DFT results

Formula  Space group  System  Functional  Remark  Result  expt.
Li2TaNbO6  R-3  -  SevenNet-0 (machine-learned potential)  -  frequency of the lowest Γ-point optical mode (negative values denote imaginary frequencies) -105.9 cm^-1  -
ordered Zr<sub>0.5</sub>Ti<sub>0.5</sub>O<sub>2</sub>  Pmmm  -  vdW-DF-cx  doubtful: it includes the strain energy of another functional's geometry  formation enthalpy -3.33 eV per atom  ZrTiO4 (Pbcn): formation enthalpy -2024.1 kJ/mol (298 K)
In2SeS  R3m  sheet, 2 layers  PBE+D3(BJ)  doubtful  ionization energy 6.04 eV  -
CdCl2-type CoCl<sub>2</sub>  -  -  PBE  -  total magnetic moment per atom 1.00 μB per atom  -
zincblende Si<sub>0.5</sub>Ge<sub>0.5</sub>  -  Ga on the Si site (Ga<sub>Si</sub>), 1 in every 16 substituted  SevenNet-l3i5 (machine-learned potential)  -  energy of substitution -0.03 eV  -
A15 Mo3Ga  Pm-3n  Al substituting for Ga, 1 in 8  PBE  -  energy of substitution -0.30 eV  -
TaN  P-62m  neutral O interstitial, 36-atom cell, N-rich  SevenNet-0 (machine-learned potential)  -  defect formation energy -2.14 eV  -
Y2TaNbO8  C2  -  PBEsol  doubtful: it includes the strain energy of another functional's geometry  formation enthalpy -3.29 eV per atom  -
rhombohedral Al4C3  R-3m  (10-11) surface, 14.4 Å film  PBE  -  average nearest-neighbour interatomic distance 1.966 Å; z<sub>max</sub> − z<sub>min</sub> of the slab's atomic positions 12.84 Å; shortest nearest-neighbor distance 1.893 Å  -
Co2HfSi2  I4/mmm  (100) surface, 3.7 Å film  PET-MAD-S 1.6 (machine-learned potential)  -  specific surface energy 2.58 J/m2  -
C54 TiSi<sub>2</sub>  -  neutral Si vacancy (V<sub>Si</sub>), biaxially strained by -3% in the (010) plane, cell of 36 atoms  r2SCAN  -  DOS within ~0.4 eV of E<sub>F</sub> 0.390 states/eV per atom  -
Al<sub>2</sub>GaNP<sub>2</sub>(100)  I-4m2  3.7 Å slab  PBE  -  ionization energy 5.08 eV  -
WTaO<sub>4</sub>  Cmmm  -  PBE  -  formation enthalpy -2.16 eV per atom  -
SnSiGeN<sub>4</sub>  Pm  -  r2SCAN  -  average electronic part of the relative permittivity 4.915; directionally averaged long-wavelength refractive index 2.217  -
Al<sub>2</sub>Ga<sub>4</sub>P<sub>5</sub>N  C2  neutral Ga vacancy (V<sub>Ga</sub>) (next to 4 P), relative to the pure elements, supercell of 36 atoms  PBEsol  -  defect formation energy 4.00 eV  -
W2MoGe2Si4  Fmm2  neutral Ge vacancy, 27-atom cell, from the pure elements  SevenNet-l3i5 (machine-learned potential)  -  defect formation energy 0.38 eV  -
SnSSe  P3m1  -  PBE+D3(BJ)  -  lattice parameter a 3.748 Å; length of lattice vector c 11.87 Å  -
PdSeS  P2<sub>1</sub>/c  -  PBEsol  -  formation enthalpy -0.29 eV per atom  -
bcc Au(001)  -  5.0 Å slab  PBE  -  E<sub>vac</sub> − E<sub>F</sub> 4.88 eV  Au (fcc, Fm-3m): work function 5.47 eV (single crystal, (001) face)
InAs  I-4m2  P on the As site (P<sub>As</sub>), (001)-oriented, in-plane biaxial strain of -3%, 1 of 16 sites doped  PBEsol  -  computed HOMO-LUMO energy gap ΔE<sub>HL</sub> 0.000 eV  -
ordered Cs<sub>0.25</sub>Rb<sub>1.75</sub>O  R3m  -  rVV10  doubtful: it includes the strain energy of another functional's geometry  formation enthalpy -1.11 eV per atom  -
WThB<sub>4</sub>  Cmmm  Fe on the W site (Fe<sub>W</sub>), 1 in every 4 substituted  r2SCAN  -  lattice parameter a 7.487 Å; unit cell dimension b 9.627 Å; length of lattice vector c 3.755 Å; mean distance between the dopant and its 11 nearest neighbours 2.442 Å; volume change per atom -0.790 %  -
ordered Sb<sub>2</sub>Se<sub>1.5</sub>S<sub>1.5</sub>  -  2D slab  PBE  -  hole conductivity effective mass (directional harmonic mean) 0.549 m_0  -
Al<sub>2</sub>MgO<sub>4</sub>  R3m  Hg on the Al site (Hg<sub>Al</sub>) (4-fold site), 1 in every 8 substituted  PBEsol  -  total magnetization of the cell 0.998 μ_B; highest spin moment of any atom 0.219 μ_B  -